compound  system  theory  remark  result
hydrogen-terminated silicon (110) with one Si-H bond per top-layer atom  etch step (*Si)(*SiH)SiF2 + HF(g) + H2O(g) → (*SiH)SiF3 + *SiH + H2O(g) (HF breaking the Si-Si back bond, with H2O as the proton's relay; once the site has reacted with 1 HF), supercell cross-section 1.25 nm²  HSE06-D3(BJ)//r2SCAN+rVV10  not checked against measurements  energy of co-adsorption of both molecules prior to reaction (exothermic negative) -0.81 eV; ΣE(isolated products) − ΣE(isolated reactants) -1.75 eV; E(adsorbed products) − E(separated reactants) -1.74 eV; desorption energy E_des of the volatile product -0.01 eV
α-cristobalite SiO2(101) slab terminated by 4.9 single Si–OH groups per nm² of surface  etch step (*O)2(*S)SiF + HF(g) + H2O(g) → (*O)2SiF2 + *SH + H2O(g) (HF breaking the Si-S back bond, with H2O as the proton's relay; S in place of one of the site's O neighbours), supercell cross-section 1.63 nm²  HSE06-D3(BJ)//r2SCAN+rVV10 with a CCSD(T) cluster correction  not checked against measurements  energy of co-adsorption of both molecules prior to reaction (exothermic negative) -1.23 eV; ΣE(isolated products) − ΣE(isolated reactants) -0.08 eV; E(adsorbed products) − E(separated reactants) -0.45 eV; desorption energy E_des of the volatile product 0.37 eV
a-Si3N4 with 4.3 NH2/nm² and 4.3 NH/nm²  etch step (*N)3Si(NH2) + HF(g) + NH3(g) → (*N)3SiF + NH3(g) + NH3(g) (HF replacing NH2, with NH3 as the proton's relay), initial d(Si-N) = 1.72, 1.75, 1.77, 1.77 Å at the reacting Si, 1.72 Å bond broken, cell area 1.16 nm²  RPBE//r2SCAN+rVV10  not checked against measurements; a lower adsorbed state, with the proton already passed, may exist; a proton is already shared or passed in the adsorbed state; one patch of a glass that a learned potential made; one site of one small amorphous model; the surface is metastable, as it has a lower form  energy of co-adsorption of both molecules prior to reaction (exothermic negative) -0.55 eV